1T-chromium ditelluride, 2D sheet, 3-layer-thick film
functional: rev-vdW-DF2
net moment: 0.8 μB per atom

FeCoNi in Imm2, (010)-oriented surface, 8.8 Å thick
functional: PBEsol
net moment: 1.7 μB per atom

L11 NiCu in R-3m, (10-10) surface, 4.3 Å film
functional: PBEsol
net moment: 0.2 μB per atom

CoFe, (010) thin film, ~10 Å thick ({110} of the parent cubic lattice)
functional: LDA
net moment: 2.2 μB per atom

CoAg in P-6m2, (11-20) surface, 5.3 Å film
functional: PBE
net moment: 0.9 μB per atom

NaCl-type terbium nitride
functional: PBE
net moment: 3.0 μB per atom
experiment: saturation moment per atom 3.15 μB (0 K)

TiCoGe in P-62m
functional: PBE
net moment: 0.1 μB per atom

iron (Fe), (111) thin film, thickness ≈ 10 Å, Ru substituted for the outermost Fe
functional: PBE
net moment: 0.9 μB per atom

MnAs in Pnma, (100) surface, 10.8 Å film
functional: PBE
net moment: 1.2 μB per atom

AgTiGe, (10-10) thin film, film thickness ~12 Å, plane indexed on the ordered lattice, Tl replacing the outermost Ag atoms
functional: PBEsol
net moment: 0.0 μB per atom

vanadium diselenide (VSe2) in P-3m1
functional: LDA
net moment: 0.0 μB per atom

TiVO4 in Cmmm, (010) surface, 6.5 Å film
functional: PBE
net moment: 0.2 μB per atom